formula, symmetry, theory, enthalpy of formation [eV/atom]
BaSrInWO6, No. 15, r²SCAN+U, -2.63